1. SnCuPdNi (F-43m): RPA@r2SCAN formation energy referenced to the Fm-3m phases of Ni2CuSn and Pd2CuSn 29.62 meV per atom